DFT results

| Crystal | Symmetry | System | Theory | Unit-cell parameter a [Å] | Unit-cell edge length b [Å] | c-axis lattice parameter [Å] | Density ρ [g cm⁻³] | ⟨dNN⟩ [Å] | Ge-site bond length averaged over the 8 nearest neighbours [Å] |
|---|---|---|---|---|---|---|---|---|---|
| zirconium orthogermanate | No. 11 | P = 6 GPa | r2SCAN meta-GGA | 6.943 | 3.570 | 5.860 | 5.783 | 1.855 | 2.231 |